Calculations on Na substituting for Al (Na_Al) in cubic aluminum phosphide (q = -2) with GGA-PBEsol (remark: its small supercell probably lowers the symmetry) yield a distance from Na to P (the 4 nearest P) of 2.57 Å and a stretching force constant between Na and P (the 4 nearest P) of 4.0 eV/Å².